compound & space group & method & energy of mixing from Ti4C3As and Ti4C3Sb in the R-3m structure [meV/atom] \\
\hline
Ti$_{8}$C$_{6}$SbAs & P2/m, #10 & GFN1-xTB (tight binding) & 23.46 \\